Calculated properties

Formula; Space group; Case; Method; Result
chalcopyrite AgGaS2; I-42d; (110) surface, 10.2 Å film; DFT (PBE); electron affinity (EA) 4.36 eV
Ru-Cu-Al compound RuCuAl2; Amm2, no. 38; -; DFT (PBEsol); near-Fermi-level density of states (DOS, window half-width ≈ 0.4 eV) 0.332 states/eV per atom
P2Se3Y4; P-6m2, no. 187; -; DFT (LDA); largest normal-mode wavenumber at the simulation cell's Brillouin-zone center 263.9 cm⁻¹
aluminum nitride; -; (0001) slab, roughly 15 Å in thickness, outermost Al sites occupied by In; r²SCAN+D3(BJ); ionization energy 2.57 eV